Simulation summary

- BeCdGe₂As₄ (I4̄): PET-MAD-S 1.6 (machine-learned potential) aggregate shear-wave velocity VS 2.662 km/s, θD from the mean sound velocity 312.1 K
- SrCaW2O8 (P2): DFT-PBEsol aggregate shear-wave velocity VS 2.389 km/s, θD from the mean sound velocity 336.3 K, orientationally averaged effective hole mass (harmonic average) 2.105 m_0
- La₂FePdO₆ (R3̄): DFT-PBEsol (remark: not the ground state) aggregate shear-wave velocity VS 1.611 km/s, θD from the mean sound velocity 238.1 K
- YSc₅Ga₆O₁₈ (P3): MACE-MPA-0 (machine-learned potential) aggregate shear-wave velocity VS 4.000 km/s, θD from the mean sound velocity 589.1 K
- ordered In₀.₂₅Al₀.₅Ga₀.₂₅P₀.₇₅As₀.₂₅ (Pm): DFT-HSE06 aggregate shear-wave velocity VS 3.450 km/s, θD from the mean sound velocity 406.0 K
- AgBi₂O₃F (P2₁/m): DFT-PBEsol aggregate shear-wave velocity VS 1.604 km/s, θD from the mean sound velocity 211.6 K
- ordered BaSn₀.₅Ge₀.₅O₃ (P2₁): SevenNet-0+D3(BJ) (machine-learned potential) aggregate shear-wave velocity VS 2.262 km/s, θD from the mean sound velocity 286.2 K
- ordered AlP₀.₈Sb₀.₂ (Imm2): GFN1-xTB (tight binding) aggregate shear-wave velocity VS 3.443 km/s, θD from the mean sound velocity 408.7 K
- ZrVMoGa₄ (I4̄m2): DFT-r2SCAN aggregate shear-wave velocity VS 3.411 km/s, θD from the mean sound velocity 450.9 K
- ordered Hf₂TiSi₁.₅Ge₀.₅ (Cm): MACE-MPA-0 (machine-learned potential) aggregate shear-wave velocity VS 2.807 km/s, θD from the mean sound velocity 358.4 K
- Cs₅KS₆ (Amm2): PET-OMAD-S (machine-learned potential) aggregate shear-wave velocity VS 1.412 km/s, θD from the mean sound velocity 141.8 K
- ordered Sr₀.₇₅Ca₀.₂₅PdAg (Pmm2): DFT-r2SCAN aggregate shear-wave velocity VS 1.917 km/s, θD from the mean sound velocity 230.7 K